## (110) CuYP surface (space group I4_1md), t_film = 6.9 Å
HSE06 results
density of electronic states g(E) within roughly 0.2 eV on either side of the Fermi level: 0.333 states/eV per atom

## (100) TlU2Se6 surface (space group Immm), t_film = 7.8 Å
LDA results
density of electronic states g(E) within roughly 0.2 eV on either side of the Fermi level: 1.938 states/eV per atom
spin polarization around the Fermi energy: 93.22 %
maximum spin magnetic moment on a single atom: 2.074 μ_B

## Ni3Si4 (space group C2/m), (010) surface, 9.0 Å film
AM05 results
density of electronic states g(E) within roughly 0.2 eV on either side of the Fermi level: 0.432 states/eV per atom

## AuPtCa4, slab model of the (001) surface, ≈11-Å-thick layer, indices in the ordered crystal's lattice basis
HSE06 results
density of electronic states g(E) within roughly 0.2 eV on either side of the Fermi level: 0.534 states/eV per atom

## SnRh2Y (space group P6_3/mmc)
r2SCAN+D3(BJ) results
density of electronic states g(E) within roughly 0.2 eV on either side of the Fermi level: 0.664 states/eV per atom

## WNbGe4 (space group C2/m)
r2SCAN results
density of electronic states g(E) within roughly 0.2 eV on either side of the Fermi level: 0.271 states/eV per atom

## (11-20) Zn4AuHf surface (space group P6/mmm), t_film = 8.6 Å
MS0 results
density of electronic states g(E) within roughly 0.2 eV on either side of the Fermi level: 0.455 states/eV per atom

## (11-20) ZnNiIrSr surface (space group R3m), t_film = 8.4 Å
r2SCAN results
density of electronic states g(E) within roughly 0.2 eV on either side of the Fermi level: 0.679 states/eV per atom

## (010) In4AuPdSr2 surface (space group Amm2), t_film = 6.8 Å
HSE06 results
density of electronic states g(E) within roughly 0.2 eV on either side of the Fermi level: 0.449 states/eV per atom

## (100) Cu5Ag2 surface (space group I4/mmm), t_film = 6.9 Å
PBEsol results
remark: doubtful
density of electronic states g(E) within roughly 0.2 eV on either side of the Fermi level: 0.280 states/eV per atom

## NiHf2AsP (space group P6_3/mmc)
PBEsol results
density of electronic states g(E) within roughly 0.2 eV on either side of the Fermi level: 0.203 states/eV per atom
G_Hill: 85.44 GPa
E_Hill: 219.4 GPa
elastic tensor component C11: 294.4 GPa
elastic tensor component C12: 123.9 GPa
elastic tensor component C13: 129.1 GPa

## (11-20) InAuZr surface (space group P6_3mc), t_film = 9.1 Å
r2SCAN results
density of electronic states g(E) within roughly 0.2 eV on either side of the Fermi level: 0.823 states/eV per atom